DFT results

HSE06-D3(BJ)//r2SCAN+rVV10 predicts that the reaction SiCl4 → SiCl3* + Cl* (opening one of the surface's Si-Si bonds) on Si(100)-(2×1):Cl with one Cl per dimer atom (1.18 nm² cell) (remark: r2SCAN+rVV10 missed its lab check on barriers) has an energy barrier with respect to the adsorbed state of 3.78 eV and an apparent activation energy relative to the separated reactants of 3.43 eV.

rev-vdW-DF2//r2SCAN+rVV10 predicts that the reaction C4H9S* → C4H8 + SH* at a full inhibitor layer of butanethiol (bound by BuSH → C4H9S* + H*; 0.7 per nm²) on dried amorphous SiO₂ with 1.4 × 10¹⁴ free OH/cm² and strained, exposed surface Si (1.45 nm² cell) (remark: r2SCAN+rVV10 missed its lab check on layers' densities and losses; one patch of a glass that a learned potential made; the slab has a lower form) has an activation energy of 2.29 eV, an E_rxn, adsorbed final state of 0.84 eV, a reaction energy after desorption of the gaseous product of 1.23 eV and a desorption energy of the gaseous by-product of 0.39 eV.